HSE06 predicts that Ag2CdSnSSe3 (Cm) has a computed largest eigenvalue gap in the neighborhood of the Fermi level of 0.833 eV and a computed energy separation between the highest filled and lowest empty states of 0.833 eV.
rVV10 gives an ultrathin sheet of RhTeBr (P2_1/m) (number of layers: 2) an average electron effective mass of 0.28 m0.